DFT-r2SCAN run on Cd3Zn3Se5Te (space group Cm) finished: volume = 26.7 Å³/atom
DFT-r2SCAN run on La₂PdGe₂ (space group C2/m) finished: volume = 24.8 Å³/atom